Calculated properties

Q: What does LDA give for a Cs₄RuO₄(010) slab (space group #12) (9.9 Å film)?
A: The CBM depth below vacuum is 2.4 eV.

Task: estimate the GAM result for a CdZn₂Te₃(100) slab (space group #36) (13.1 Å film).
Answer: CBM depth below vacuum 3.6 eV

Q: What does GGA-PBEsol give for tungsten substituting for molybdenum (WMo) (site 3 of 3) in a sheet of TaMo₃ReS₁₀ (1 in 6)?
A: The CBM depth below vacuum is 4.6 eV.

Q: What does HISS give for a thin (010)-oriented layer of Tl₄InI₅ (about 10 Å thick, with Na for the outermost In)?
A: The CBM depth below vacuum is 2.8 eV.

Q: What does HSE06 give for a RaFAt(100) slab (space group #129) (9.6 Å film)?
A: The CBM depth below vacuum is 1.8 eV.

Q: What does sX-LDA give for a thin (100)-oriented layer of SrS₃ (about 13 Å thick, with O for the outermost S) (remark: doubtful: the cells may differ in a second way, such as a distortion that only some of them made, so their differences needn't come from the stated change)?
A: The CBM depth below vacuum is 2.9 eV.

Q: What does HSE06 give for the (100) surface of Li2MnTeO6 (space group C2) (4.7 Å film)?
A: The CBM depth below vacuum is 4.1 eV.

Task: estimate the HSE12 result for a nanosheet of SiP (space group #160) (4 layers) (remark: doubtful).
Answer: CBM depth below vacuum 4.3 eV

Task: estimate the r2SCAN+rVV10 result for a CaMnF₆(100) slab (space group #12) (11.7 Å film).
Answer: CBM depth below vacuum 5.8 eV

Task: estimate the TM result for the (010) surface of Sn2Ge3S2Se3 (space group Cm) (5.9 Å film).
Answer: CBM depth below vacuum 4.0 eV

Task: estimate the r²SCAN result for a thin (110)-oriented layer of Cs₂NaTiCl₆ (about 11 Å thick, with F for the outermost Cl).
Answer: CBM depth below vacuum 3.5 eV

Q: What does HSE06 give for an YZnSbO(100) slab (space group #129) (8.1 Å film)?
A: The CBM depth below vacuum is 2.3 eV.

Q: What does HSEsol give for a thin (112̄0)-oriented layer of Rb₃HCl₂ (about 9 Å thick ({110} on the underlying cubic axes), with K for the outermost Rb)?
A: The CBM depth below vacuum is 0.8 eV.

Task: estimate the r²SCAN result for the (010) surface of MgCdSe2 (space group Cm) (10.6 Å film).
Answer: CBM depth below vacuum 3.8 eV

Q: What does GGA-PBEsol give for a Cu₂InAlSe₄(100) slab (space group #121) (8.5 Å film)?
A: The CBM depth below vacuum is 4.3 eV.

Q: What does rev-vdW-DF2 give for a Ca₂AsI(112̄0) slab (space group #166) (10.8 Å film)?
A: The CBM depth below vacuum is 3.0 eV.